Simulation summary

r2SCAN meta-GGA gives Ni3Ga2Ge in C2/m a net magnetization of 0.00 Bohr magnetons per atom.
r2SCAN meta-GGA predicts that Ti24CrAl7 in P-6m2 has a net magnetization of 0.00 Bohr magnetons per atom.